Simulation summary

DFT (r2SCAN) predicts that LiMgCuAl (I-4m2) has a formation energy from the elements of -0.18 eV atom⁻¹. hybrid DFT (HSE06) predicts that KAg2PS4 (I-42m) has a formation energy from the elements of -0.58 eV atom⁻¹. DFT (r2SCAN) gives BaHf(BO3)2 (R-3) a formation energy from the elements of -3.21 eV atom⁻¹. DFT (r2SCAN) gives K2BeSiS4 (C2) a formation energy from the elements of -1.27 eV atom⁻¹. DFT (r2SCAN) gives RbCu2Al3O6 (P21/m) (non-spin-polarized) a formation energy from the elements of -2.36 eV atom⁻¹. DFT (r2SCAN) gives CaY8Bi7Te24 (R3m) a formation energy from the elements of -1.00 eV atom⁻¹. r2SCAN+D4 gives GaAlIr2Te8 (P2) a formation energy from the elements of -0.30 eV atom⁻¹. DFT (r2SCAN) gives 2H-NaTaS2 a formation energy from the elements of -1.36 eV atom⁻¹. hybrid DFT (HSE06) predicts that Pb3Ga4O6(AsO4)2 (P321) has a formation energy from the elements of -1.56 eV atom⁻¹. DFT (r2SCAN) predicts that TmAgGe (P-62m) has a formation energy from the elements of -0.70 eV atom⁻¹. DFT (PBEsol) predicts that Li4MgPd4Cu (Cmmm) has a formation energy from the elements of -0.37 eV atom⁻¹. DFT (r2SCAN) predicts that AgNb2Se4 (Cmce) has a formation energy from the elements of -0.85 eV atom⁻¹. DFT (r2SCAN) gives Y2NiB10 (Pbam) a formation energy from the elements of -0.57 eV atom⁻¹. r2SCAN+rVV10 gives Sr3In2O5Cl2 (Cmc21) a formation energy from the elements of -2.57 eV atom⁻¹. r2SCAN+U+rVV10 gives Cu(HSO4)2 (P21/c) a formation energy from the elements of -1.28 eV atom⁻¹. DFT (r2SCAN) gives K2HgTe (P4/mmm) a formation energy from the elements of -0.89 eV atom⁻¹.